First-principles data

compound  theory  remark  result
a single Cu adatom on Pd(111)  PBEsol  -  nearest-neighbor Pd distance at the lowest-energy site 2.45 Å; adsorption height at the most stable site, measured from the clean surface's topmost atom 1.81 Å; Bader charge in the ground-state adsorption site 0.24 e; magnitude of the adatom's Hirshfeld magnetic moment (spin only) at the lowest-energy site 0.00 Bohr magnetons; hcp−fcc hollow-site energy difference 0.050 eV
a single Co adatom on one layer of pseudomorphic Pd on Mo(110)  r2SCAN+rVV10  the added element's arrangement is assumed  shortest distance to an Pd atom at the transition state of the lowest-barrier hop 2.44 Å; height h at the TS of the most favorable hop, above the top atom of the clean surface 1.97 Å; net atomic charge from Bader analysis at the saddle of the easiest hop 0.25 e; abs(μ_spin) on the adatom (Hirshfeld, easiest-hop saddle) 2.33 Bohr magnetons
adsorbed Cu monomer on a pseudomorphic Pd double layer on Ru(0001)  r2SCAN+rVV10  the added element's arrangement is assumed  nearest-neighbor Pd distance at the lowest-energy site 2.46 Å; adsorption height at the most stable site, measured from the clean surface's topmost atom 1.87 Å; Bader charge in the ground-state adsorption site 0.27 e; magnitude of the adatom's Hirshfeld magnetic moment (spin only) at the lowest-energy site 0.00 Bohr magnetons; hcp−fcc hollow-site energy difference 0.018 eV
Cu monomer on a monolayer of Pd strained pseudomorphically to W(110)  r2SCAN+rVV10  the added element's arrangement is assumed  shortest distance to an Pd atom at the transition state of the lowest-barrier hop 2.44 Å; height h at the TS of the most favorable hop, above the top atom of the clean surface 1.98 Å; net atomic charge from Bader analysis at the saddle of the easiest hop 0.04 e; abs(μ_spin) on the adatom (Hirshfeld, easiest-hop saddle) 0.00 Bohr magnetons
single Cu adatom on a pseudomorphic Pd monolayer on Cu(100)  r2SCAN+rVV10  the added element's arrangement is assumed  shortest distance to an Pd atom at the transition state of the lowest-barrier hop 2.41 Å; height h at the TS of the most favorable hop, above the top atom of the clean surface 1.87 Å; net atomic charge from Bader analysis at the saddle of the easiest hop 0.24 e; abs(μ_spin) on the adatom (Hirshfeld, easiest-hop saddle) 0.00 Bohr magnetons